Calculated properties

PuMn2Si2 (I4/mmm) by DFT (LDA) → average volume per atom 15 A^3/atom
SrCaYAgSe4 (P2/m) by SCAN → average volume per atom 26 A^3/atom